Calculations on BiNiTeO6 (space group P-31c, no. 163) with DFT (r2SCAN) yield a heat of formation of -1.18 eV atom⁻¹.

With hybrid DFT (HSE06), we obtain for Hf on Si's site next to interstitial Cu in α-quartz SiO2 (space group P3221) an E_bind (positive = bound) for Hf_Si^{0} + Cu_i^{2+} ⇌ (Hf_Si–Cu_i)^{2+} of 0.36 eV and an E_bind (positive = bound) for Hf_Si^{0} + Cu_i^{1+} ⇌ (Hf_Si–Cu_i)^{1+} of 0.31 eV.

With r²SCAN+U, we obtain for ZnVO3 (space group C2/c, no. 15) a heat of formation of -2.15 eV atom⁻¹.

With r²SCAN+rVV10 with HSE06 band edges, we obtain for N on S's site in SnS2 (space group R-3m) (site 6c at 0 0 0.14) an emission linewidth at 300 K for hole capture by the -1 charge state of 0.42 eV.